Simulation summary

Rb₂PbP₂S₆ (R-3m) | r2SCAN+rVV10 | computed band gap 0.81 eV
Ba₃MnMo₂O₉ (C2) | DFT-HSE06 | computed band gap 0.88 eV
CuSb₂Xe₂F₁₆ (P2₁/c) | DFT-HSE06 | computed band gap 4.19 eV
KPb2YBr8 (P2/m) | DFT-HSE06 | computed band gap 3.90 eV
NaWCl₆ (C2/c) | DFT-HSE06 | computed band gap 1.35 eV
Zr₃Ni₆Si₅ (Pmmn) | DFT-r2SCAN | computed band gap 0.00 eV
ZrV₂B₆ (P6/mmm) | DFT-r2SCAN | computed band gap 0.00 eV
K₃Na₃FeCl₈ (C2/m) | DFT-HSE06 | computed band gap 3.91 eV